Cl2 adsorbed on bare monoclinic ZrO2(-111), coverage 0.75 per nm², intact by HSE06-D3//r2SCAN+rVV10 (remark: not checked against measurements; at best metastable, as a reacted form is lower in r2SCAN+rVV10) → energy of adsorption, negative when adsorption is favorable -0.68 eV
TiCl4 on clean β-Ga2O3(010), 0.73 intact molecules per nm² by RPA+rSE@PBEsol//r2SCAN+rVV10 (remark: not checked against measurements; partly dissociated, with a bond stretched by over 18%; the surface is metastable, as it has a lower form; a bond of the surface opens) → energy of adsorption, negative when adsorption is favorable -3.50 eV
AlMe2Cl adsorbed on α-quartz SiO2(0001) with 9.7 F per nm², 0.70 intact molecules per nm² by RPBE-D3//r2SCAN+rVV10 (remark: not checked against measurements; counts from the monomer, though the vapour can be largely dimers; at best metastable, as a reacted form is lower in r2SCAN+rVV10) → energy of adsorption, negative when adsorption is favorable -0.36 eV
CH2CHCHCH2 adsorbed on the Mo (110) facet by r2SCAN+rVV10//rev-vdW-DF2 (remark: the same calculation in rev-vdW-DF2 missed its lab check) → Ead (negative = bound) -3.27 eV, formation energy with CH4(g) and H2(g) as reference states 2.08 eV